Simulation summary

W3Se4 (No. 176) / PBEsol / volume: 19.7 Å³/atom
Ni2Au2In5Bi (No. 156) / r2SCAN / volume: 21.6 Å³/atom
Au6Al (No. 148), at 20 GPa / EAM (force field) / volume: 15.3 Å³/atom
RbMoBr6 (No. 166) / PBEsol / volume: 31.4 Å³/atom
tetragonal CHN (No. 107), at 1 GPa / r²SCAN+D3(BJ) / volume: 11.6 Å³/atom
TaNbCN (No. 5) / PBEsol / volume: 10.8 Å³/atom
B4N2PSb (No. 8), -1% isotropic strain within the (100) plane / GFN1-xTB (tight binding) / volume: 10.7 Å³/atom
TaCu2 (No. 63) / PET-OMat-S (machine-learned potential) / volume: 14.1 Å³/atom